Task: estimate the rev-vdW-DF2 result for Bi₂Si₃O₉ in P6₃/m (remark: doubtful: it includes the strain energy of another functional's geometry).
Answer: ΔEf -2.4 eV atom⁻¹

Q: What does LMBJ give for K₂GeI₄ in Fmmm?
A: The calculated band gap is 1.2 eV.

Q: What does HISS give for the (010) surface of CdZn3Se2Te2 in Cm (6.3 Å film)?
A: The electron affinity χ is 3.3 eV.

Task: estimate the BEEF-vdW result for Sb substituting for Ge in Na2TiGeO5 in P4/nmm (1 in 4).
Answer: M_tot per cell 0.999 Bohr magnetons and largest local spin magnetic moment μ_spin 0.173 Bohr magnetons

Task: estimate the GGA-PBEsol result for In on the Zn site (next to 2 Pt and 1 Zn) in Y₂PtZn₃ in Pmm2 (1 in every 24 substituted).
Answer: substitution energy E_sub 0.2 eV

Q: What does GGA-PBEsol give for the (110) surface of TiAuAl in I4mm (d_slab = 10.4 Å)?
A: The γ_surf is 1.6 J/m^2.

Q: What does r2SCAN+D3(BJ)-ATM give for Te on the Ir site in rutile-type iridium(IV) oxide (1 in every 16 substituted)?
A: The substitution energy E_sub is 0.9 eV.

Q: What does LDA give for InYAl₂N₄ in P3m1 (ε_biaxial = +3%, strain plane (0001) in the ordered-cell basis)?
A: The calculated largest eigenvalue gap in the neighborhood of the Fermi level is 1.318 eV and the calculated energy of the lowest unoccupied state relative to the highest occupied state is 1.318 eV.

Task: estimate the HSE result for Cr substituting for V in tetragonal zircon BiVO4 in I41/amd (1 in 6).
Answer: a-axis lattice constant 7.311 Å, unit cell dimension c 6.403 Å, mean distance between the dopant and its 4 nearest neighbours 1.684 Å and volumetric strain based on volume per atom -0.065 %

Q: What does LDA give for Hf₂Nb₂Zn in I4/mmm (remark: doubtful: it includes the strain energy of another functional's geometry)?
A: The ΔEf is -0.1 eV atom⁻¹.

Q: What does r²SCAN give for a neutral Cu-site vacancy in Ca₂MgCu₂ in P-3m1 (30 atoms per supercell)?
A: The electronic density of states near the Fermi level (within about 0.4 eV) is 0.622 states/eV per atom.

Q: What does r2SCAN+D3(BJ) give for a sheet of AgS2 in Fmmm (3 layers)?
A: The work function Φ is 5.5 eV.

Task: estimate the r2SCAN+SOC result for the (001) surface of Mg₅Pt₆Al in Immm (d_slab = 18.7 Å).
Answer: work function Φ 4.2 eV

Q: What does LDA give for Ca₄Ir₄Ga₂SiGe in I4mm (remark: doubtful: it includes the strain energy of another functional's geometry)?
A: The Ca₂Ir₂GaSi–Ca₂Ir₂GaGe mixing energy (P4mm endmembers as reference) is -0.765 meV/atom.

Task: estimate the r²SCAN result for Ta on the Zr site in LaZrSi in P4/nmm (1 in every 8 substituted).
Answer: a-axis lattice constant 4.297 Å, unit cell dimension c 8.051 Å, mean distance between the dopant and its 8 nearest neighbours 2.872 Å and volumetric strain based on volume per atom -1.365 %

Task: estimate the PBEsol+SOC result for a film, in (100) orientation, of Rb₂AuCuTe₂ (slab thickness of about 8 Å, indexed in the ordered cell, Rb atoms nearest the surface replaced with Tl).
Answer: electron affinity χ 4.6 eV

Task: estimate the r²SCAN result for a neutral S-site vacancy (site 1 of 3) in a sheet of TaWS₃Se (36 atoms per supercell).
Answer: electronic density of states near the Fermi level (within about 0.4 eV) 0.454 states/eV per atom

Task: estimate the TM result for Mg on the Ti site in D019 trititanium aluminide (1 in every 18 substituted).
Answer: substitution energy E_sub 0.9 eV

Task: estimate the HSE result for Nb7ReRh8 in I4/mmm (middle pair) (remark: doubtful: it includes the strain energy of another functional's geometry).
Answer: defect pairing energy (negative when pairing is favourable) 0.516 eV

Task: estimate the HSE result for the (001) surface of Ta₃WRu₂ in Imma (d_slab = 13.4 Å) (remark: doubtful: it includes the strain energy of another functional's geometry).
Answer: γ_surf 3.1 J/m^2

Q: What does HISS give for the (001) surface of ZrPdSb in Pnma (d_slab = 7.9 Å)?
A: The work function Φ is 3.7 eV.

Task: estimate the r²SCAN result for Ta₃VFe₄P₄ in Pm.
Answer: mean bond length at the V site for 15-fold coordination 2.759 Å and mean bond length at the Ta site for 15-fold coordination 2.786 Å

Task: estimate the SevenNet-l3i5 (machine-learned potential) result for CdSn₅TeS₅ in Cm.
Answer: K0 30 GPa

Task: estimate the GGA-PBEsol result for the (11-20) surface of V₂SnO₆ in P-31m (d_slab = 7.3 Å).
Answer: ionization potential 6.0 eV

Task: estimate the HSE12s result for the (100) surface of FePd₂Ni₅ in I4/mmm (d_slab = 7.3 Å) (remark: doubtful: it includes the strain energy of another functional's geometry).
Answer: γ_surf 0.8 J/m^2

Q: What does PET-OMAD-S (machine-learned potential) give for Cs₄PdPtTe₄ in C2/m?
A: The ΔEf is -0.8 eV atom⁻¹.

Q: What does r²SCAN give for TaNbWMo in Cmm2?
A: The electronic density of states near the Fermi level (within about 0.4 eV) is 0.675 states/eV per atom.

Q: What does HISS give for the (100) surface of YMn₄Si₂ in Cmmm (d_slab = 9.6 Å)?
A: The electronic density of states near the Fermi level (within about 0.2 eV) is 0.275 states/eV per atom.

Q: What does GGA-PBEsol give for Ni substituting for W in 2H-WTe2 in P63/mmc (1 in 8) (remark: doubtful: the moment doesn't fit the electron count, so bands are partly filled on this k-mesh)?
A: The calculated energy of the lowest unoccupied state relative to the highest occupied state is 0.000 eV.

Task: estimate the r²SCAN result for the (110) surface of Mo₅Ir₄Rh in P4/mmm (d_slab = 7.7 Å).
Answer: average nearest-neighbor distance 2.626 Å, vertical distance between the film's topmost and bottommost nuclei 5.657 Å and shortest interatomic distance 2.599 Å

Task: estimate the r²SCAN result for Zn₂SeTe in P-4m2.
Answer: a-axis lattice constant 4.173 Å and unit cell dimension c 5.872 Å

Task: estimate the HSE result for the (11-20) surface of Fe₅Ge in P-3m1 (d_slab = 6.0 Å).
Answer: work function Φ 4.6 eV